Calculated properties

| crystal | symmetry | method | mean atomic volume [Å³/atom] |
|---|---|---|---|
| monoclinic Rb2HfCl2I4 | C2/m | vdW-DF-cx | 37 |